Formula & Space group & System & Method & Result \\
\hline
half-Heusler GaLiSi & - & - & perturbation theory (r²SCAN) & optical dielectric constant (AMSET input) 17.4 \\
cubic RuSeTe & P2$_1$3, No. 198 & temperature: 600, carriers: holes, doping: 19 & DFT-r2SCAN & optical dielectric constant (AMSET input) 16.7; low-frequency dielectric constant used as input to AMSET 21.9; effective PO phonon energy ħω_PO 32 meV; longitudinal modulus C$_L$ as entered in AMSET 251 GPa \\
monoclinic Hg$_2$STe$_3$Zn$_2$ & C2, No. 5 & - & perturbation theory (r²SCAN) & optical dielectric constant (AMSET input) 9.7 \\
orthorhombic NaP$_5$ & Pnma, No. 62 & - & perturbation theory (r²SCAN) & optical dielectric constant (AMSET input) 8.6 \\
rhombohedral AsInSeZn & R3m, No. 160 & - & perturbation theory (r²SCAN) & optical dielectric constant (AMSET input) 9.1 \\
monoclinic AuRbS$_3$ & C2/c, No. 15 & - & perturbation theory (r²SCAN) & optical dielectric constant (AMSET input) 5.0 \\
monoclinic BMgNaO$_3$ & C2/c, No. 15 & - & perturbation theory (r²SCAN) & optical dielectric constant (AMSET input) 2.6 \\
tetragonal Cu₂MgSiTe₄ & I-42m & - & perturbation theory (r²SCAN) & optical dielectric constant (AMSET input) 9.3 \\